Simulation summary

FeAgF4 (Cmcm, no. 63)
functional: r2SCAN+U
average on-site plus induced spin moment μs per Fe: 5 Bohr magnetons

MoV2TiO6 (R3, no. 146)
functional: DFT (r2SCAN)
average on-site plus induced spin moment μs per Mo: 2.34 Bohr magnetons